[PET-OMat-S (machine-learned potential)] Au7Al (space group Fm-3m): bulk elastic modulus = 137 GPa
[MACE-MPA-0 (machine-learned potential)] ScNiZnAl (space group F-43m): bulk elastic modulus = 106 GPa
[PET-OMat-S (machine-learned potential)] VTaMoIr (space group F-43m): bulk elastic modulus = 240 GPa
[SevenNet-0 (machine-learned potential)] LiBa4Nb3O12 (space group Im-3m): bulk elastic modulus = 122 GPa
[SevenNet-l3i5 (machine-learned potential)] Re5Si (space group Cmmm), in the Re5Ga lattice: bulk elastic modulus = 274 GPa
[GGA-PBEsol] TiPdPb (space group F-43m): bulk elastic modulus = 121 GPa
[EAM (force field)] B2 NiTi (space group Pm-3m), at 16 GPa: bulk elastic modulus = 186 GPa [measured: NiTi (B2, Pm-3m) at ambient pressure: bulk modulus = 140 GPa]
[PET-MAD-S 1.6 (machine-learned potential)] Y2Ga2Sn2N (space group I4/mmm): bulk elastic modulus = 61 GPa
[N12] KSbF6 (space group R-3): bulk elastic modulus = 11 GPa
[r²SCAN] GdCoGe3 (space group Cmmm): bulk elastic modulus = 106 GPa
[r²SCAN] LaFe2Sn (space group P6_3/mmc) (remark: doubtful): bulk elastic modulus = 72 GPa
[EAM (force field)] Co3Cu (space group P63/mmc): bulk elastic modulus = 173 GPa
[SevenNet-0 (machine-learned potential)] ZrPt2Cu (space group I4/mmm): bulk elastic modulus = 202 GPa
[PET-OMat-S+D3(BJ) (machine-learned potential)] Mg4Cd4S7Se (space group P3m1): bulk elastic modulus = 57 GPa
[GGA-PBEsol] NbCoSi (space group F-43m): bulk elastic modulus = 210 GPa
[SevenNet-l3i5 (machine-learned potential)] FeRu4In5 (space group P4/mmm): bulk elastic modulus = 154 GPa
[GGA-PBEsol] CoPtNi2Ag4 (space group I4mm): bulk elastic modulus = 166 GPa
[GGA-PBEsol] MgCo2Pb (space group P4/mmm), on the lattice of MgCo2Sn: bulk elastic modulus = 167 GPa
[PET-OMAD-S+D3(BJ) (machine-learned potential)] AlAsSiS (space group P3m1) (remark: doubtful: it relaxed to a cell whose proportions differ from the given one's by over 8%): bulk elastic modulus = 41 GPa
[r²SCAN] MgCuNiIn (space group F-43m): bulk elastic modulus = 108 GPa
[Stillinger-Weber (force field)] Hg2STe (space group Pmc2_1): bulk elastic modulus = 52 GPa
[GAM] Ge3Si3N8 (space group P-6): bulk elastic modulus = 197 GPa
[SevenNet-0 (machine-learned potential)] Y3PdNiCuSi3 (space group P-6): bulk elastic modulus = 99 GPa
[N12] tetragonal BaZrS3: bulk elastic modulus = 76 GPa
[r²SCAN] rock-salt ZnS: bulk elastic modulus = 98 GPa [measured: bulk modulus = 103.6 GPa (6-coordinate, high-pressure phase)]
[MACE-MPA-0 (machine-learned potential)] Pt3Ni3GeSi2 (space group I-4m2): bulk elastic modulus = 166 GPa
[EAM (force field)] WPdNi6 (space group P4/mmm): bulk elastic modulus = 181 GPa
[PET-OMAD-S+D3(BJ) (machine-learned potential)] Sc2S2Se (space group R3m): bulk elastic modulus = 48 GPa
[GGA-PBEsol] CsCoS2 (space group R3m): bulk elastic modulus = 73 GPa
[GGA-PBEsol] TiPt3Ag2 (space group Cmmm): bulk elastic modulus = 204 GPa
[SevenNet-0 (machine-learned potential)] Ta4SnC2Se (space group P-6m2): bulk elastic modulus = 168 GPa
[CHGNet 0.3.0 (machine-learned potential)] Ba3ScAl2O9 (space group P-3m1): bulk elastic modulus = 114 GPa